DFT results

Q: What does r2SCAN molecular dynamics give for one impact of a neutral 50 eV Ar atom on bare Si(100), with buckled dimers (p(2×2)) (incident at 55° from the normal, on a line that passes 1.52 Å from Si 0.7 Å below the top and 1.34 Å from Si 1.4 Å below the top, slab at 0 K) (remark: not checked against measurements; not converged with the k-mesh; one trajectory, not a mean)?
A: The number of the slab's bonds left broken (between the atoms that remain, after relaxing) is 4 and the number of new bonds in the slab (between the atoms that remain, after relaxing) is 6.

Q: What does r2SCAN molecular dynamics give for one impact of a neutral 25 eV Ar atom on F/W(110) with 14.2 F per nm² added to the bare surface (normal incidence, aim point 0.1 Å from the highest-lying W, line–atom distances 1.27 Å (F, 1.6 Å above top) and 1.48 Å (F, 1.6 Å above top), 0 K slab) (remark: not checked against measurements; one trajectory, not a mean)?
A: The number of the slab's bonds left broken (between the atoms that remain, after relaxing) is 1 and the number of new bonds in the slab (between the atoms that remain, after relaxing) is 0.00.

Q: What does r2SCAN molecular dynamics give for one impact of a neutral 25 eV Kr atom on freestanding monolayer h-BN (incident along the normal, on a line that passes 0.71 Å from B at the top and 0.73 Å from N at the top, slab at 0 K) (remark: not checked against measurements; one trajectory, not a mean)?
A: The number of the slab's bonds left broken is 0.00.

Task: estimate the r2SCAN molecular dynamics result for one impact of a neutral 25 eV Xe atom on clean monoclinic HfO₂(-111) surface (normal incidence (θ = 0°), target point 0.1 Å from the highest Hf atom, passing 1.69 Å from O at top level and 0.10 Å from Hf 0.9 Å beneath the top, slab held at 0 K) (remark: not checked against measurements; one trajectory, not a mean).
Answer: number of the slab's bonds left broken 0.00